First-principles data

compound	space group	method	result
CoCu$_3$Hf$_4$	Pmm2	r2SCAN meta-GGA	ΔE$_f$ -0.2 eV atom⁻¹
(NH$_4$)$_2$Co(H$_2$P$_2$O$_7$)$_2$·2H$_2$O	P$\bar{1}$	r2SCAN+U+rVV10	shortest H–O bond length 0.98 Å; shortest N–H bond length 1.03 Å; shortest P–O bond length 1.50 Å; shortest Co–O bond length 2.06 Å